DFT results

| Crystal | Method | Slope parameter S |
|---|---|---|
| silver contact to the (110) face of germanium through a spacer of AlAs 3 planes thick | PBEsol line-up and work functions (HSE06 valence edge cancels) | 0.082 |
| Ti on 1-plane BeTe on Si(110) | PBEsol line-up and work functions (HSE06 valence edge cancels) | 0.15 |
| gold contact on hydrogen-passivated GaP(110) | PBEsol line-up and work functions (HSE06 valence edge cancels) | 0.45 |
| calcium contact to the (110) face of silicon through a spacer of BeTe 1 planes thick | PBEsol line-up and work functions (HSE06 valence edge cancels) | 0.15 |
| Rh/GaP(110) interface with an interlayer of 1 atomic layers of AlP | PBEsol line-up and work functions (HSE06 valence edge cancels) | 0.14 |
| Ag on 3-plane BeTe on Ge(110) | PBEsol line-up and work functions (HSE06 valence edge cancels) | 0.20 |